First-principles data

PBEsol gives weberite-type Gd3NbO7 (C2221) (under 15 GPa) a longest distance from Gd to its first shell of neighbours of 2.513 Å and a change in volume of -8.376 %.
PBEsol gives fergusonite GdNbO4 (under uniaxial strain of +1% in the [010] direction) a longest distance from Gd to its first shell of neighbours of 2.448 Å and a mean transverse strain of -0.219 %.